crystal	space group	functional	result
MnF2	Pbcn, #60	r2SCAN+SOC	magnetic anisotropy constant 0.17 MJ/m³; magnetic anisotropy energy 0.040 meV per magnetic atom
Li3SnSiO4(BO3)	P21/m	DFT (r2SCAN)	field gradient Vzz (Sn) 5.71 ×10²¹ V/m²; field gradient's asymmetry (Sn) 0.27; field gradient Vzz (Si) -1.02 ×10²¹ V/m²; field gradient's asymmetry (Si) 0.43; field gradient Vzz (B) 2.66 ×10²¹ V/m²; field gradient's asymmetry (B) 0.34
MgZrZnGa	Pmmm	DFT (r2SCAN)	elastic constant (C44) 71.8 GPa; elastic constant (C55) 72.6 GPa; elastic constant (C66) 84.2 GPa
C12H32N2O20P4Sn6	P-1, #2	r2SCAN+rVV10	elastic constant (C11) 39.8 GPa; elastic constant (C12) 18.4 GPa; elastic constant (C13) 15.4 GPa; elastic constant (C22) 53.1 GPa; elastic constant (C23) 21.4 GPa; elastic constant (C33) 35.1 GPa
Sc7C5	C2/m, #12	DFT (r2SCAN)	permittivity at 633 nm (ε1) 11; permittivity at 633 nm (ε2) 11
WSb2O6	Aea2, #41	r2SCAN shifted to the HSE06 gap	calculated onset above band gap 0.68 eV; onset of direct absorption at 10 per μm 3.56 eV; direct absorption at 589 nm 0.00 per μm; efficiency of an ideal solar cell 0.5 μm thick by direct absorption 3.5 %
Bi2SiO5	C2/c, #15	DFT (r2SCAN)	distance to the next valence band 0.00 eV
YHf2Pt2	I4/mmm, #139	DFT (r2SCAN)	formation energy -0.99 eV/atom
LaHf2Ir2	I4/mmm, #139	DFT (r2SCAN)	states at Fermi level with spin-orbit coupling 0.94 per eV per atom; cohesive energy with spin-orbit coupling 6.64 eV/atom
Na2Mg(SO3)2·2H2O	P-1, #2	r2SCAN+rVV10	quadrupole coupling size (Mg) 1.39 MHz; highest NQR line (Mg) 0.379 MHz; field gradient Vzz (S) -20.7 ×10²¹ V/m²; field gradient's asymmetry (S) 0.01; quadrupole coupling size (S) 34.8 MHz; highest NQR line (S) 17.4 MHz
Ca2Ni2In	Cmmm, #65	DFT (r2SCAN)	interband ε2 (3 eV) 9.0; interband ε2 (5 eV) 3.5
GaAsO4	C2221, #20	DFT (r2SCAN)	mean Bader basin volume (Ga) 8.8 Å³; mean Bader basin volume (As) 7.6 Å³; mean Bader basin volume (O) 17.9 Å³
YMgPt2Ga2	P-3m1, #164	DFT (r2SCAN)	states at Fermi level with spin-orbit coupling 0.44 per eV per atom
YRuRhGe2	I-4m2, #119	DFT (r2SCAN)	resistivity times mean free path along worst axis 20.6 ×10⁻¹⁶ Ω m²
TaNbRuPt	Pmmm, #47	DFT (r2SCAN)	mean interband ε2 from 800 to 2500 nm 24
Ag2CuBr2Cl	Cmc21, #36	r2SCAN+rVV10	electron mass (along b) 0.26 m_e; electron mass (along c) 0.33 m_e; electron mass (along a) 0.43 m_e